hexagonal NbNiGe [P-62m, No. 189]
functional: LAK
volume: 14.7 Å³ per atom